Computed values

pyrite-type SnN₂(001) surface, 10.2 Å film
functional: DFT-HSE06
theoretical band gap: 1.16 eV

Tl₂HgSnTe₄ in I4̄2m, No. 121
functional: DFT-r2SCAN
theoretical band gap: 0.46 eV

HfTe₃ in P2₁/m, No. 11, Ti(Hf) center, 1 in 8
functional: rVV10
substitution energy: 0.53 eV

NiBiTe(100) surface in Pmn2₁, No. 31, 11.9 Å film
functional: PBEsol+DMFT
largest lasting moment of a d shell in the paramagnet: 0.127 μB
largest instantaneous moment of a d shell: 0.985 μB
mass enhancement of the quasiparticles: 1.228

TiTa₅Al₂C₄ in P3̄m1, No. 164, neutral V(C) center (next to 3 Ta and 3 Ti), 48-atom cell
functional: DFT-r2SCAN
mean outward shift of the defect site's first shell of neighbours: 0.055 Å
largest shift of a host atom: 0.083 Å

Ga₆NP₂As₃ in Pm, No. 6
functional: DFT-r2SCAN
lattice constant a: 6.629 Å
lattice constant b: 3.830 Å
lattice constant c: 9.337 Å

La3RhAg2In3 in P31m
functional: DFT-r2SCAN
density of states within about 0.4 eV of the Fermi level: 0.835 states/eV per atom

MnFePt₆Ni in Fmm2, No. 42
functional: MACE-MPA-0 (machine-learned potential)
formation energy: -0.24 eV/atom

TiMoAlN in P63mc, V substituting for Mo, 1 in 8
functional: DFT-HSE06
substitution energy: -1.43 eV

Sb₂Te₃, S(Te) center (3-fold site) in a sheet, 1 in 36
functional: DFT-r2SCAN
remark: doubtful
ionization energy: 5.17 eV

MnFe₂Ni in R3̄m, No. 166
functional: PET-OMat-S (machine-learned potential)
volume: 10.9 Å³/atom

La2Zn3GaGe4 in C222, K substituting for La, 1 in 6
functional: GAM
density of states within about 0.4 eV of the Fermi level: 0.396 states/eV per atom

ScCu₂O₄ in C2/c, No. 15, Mg(Sc) center, 1 in 4
functional: GAM
remark: doubtful: the cells may differ in a second way, such as a distortion that only some of them made, so their differences needn't come from the stated change
density of states within about 0.4 eV of the Fermi level: 0.394 states/eV per atom

ZnP₂(100) surface in Pna2₁, No. 33, 13.8 Å film
functional: DFT-r2SCAN
ionization energy: 5.18 eV

BaSrCa2Sb2O in I4mm, (100) surface, 4.8 Å film
functional: r²SCAN+rVV10
ionization energy: 2.45 eV

H4MnO2Cl2 in C2/m, Se substituting for Cl, 1 in 8
functional: DFT-r2SCAN
remark: not the ground state
net spin moment of the cell: 19 μB
largest spin moment on one atom: 4.550 μB

CoNiSi in Pnma, No. 62, Mg(Si) center, 1 in 8
functional: DFT-PBEsol
substitution energy: 2.23 eV

AlB2-type NbB₂
functional: WC
density of states within about 0.4 eV of the Fermi level: 0.350 states/eV per atom

YNi₄GaAl₂(101̄0) surface in R3̄m, No. 166, 3.5 Å film
functional: DFT-HSE06
work function: 3.52 eV

orthorhombic Cd₂SnO₄, Cu(Sn) center, 1 in 4
functional: DFT-r2SCAN
net spin moment of the cell: 1 μB
largest spin moment on one atom: 0.465 μB

B₅N₄As in Imm2, No. 44
functional: DFT-PBEsol
density of states within about 0.4 eV of the Fermi level: 0.035 states/eV per atom

Cu₃AgSn₂S₄Se₂ in P1, No. 1
functional: DFT-HSE06
theoretical band gap: 0.66 eV

MnPd3 in P63/mmc
functional: DFT-r2SCAN
density of states within about 0.4 eV of the Fermi level: 0.726 states/eV per atom
spin polarisation near the Fermi level: -23.92 %
largest spin moment on one atom: 4.287 μB
measured: MnPd3 (phase not stated): ordered moment = 4 μB (for Mn, neutron diffraction)

CoFe in P3̄m1, No. 164, Mn(Co) center (site 2 of 3), 1 in 18
functional: r²SCAN+rVV10
density of states within about 0.4 eV of the Fermi level: 0.422 states/eV per atom
spin polarisation near the Fermi level: -42.19 %
net spin moment of the cell: 85.88 μB
largest spin moment on one atom: 3.362 μB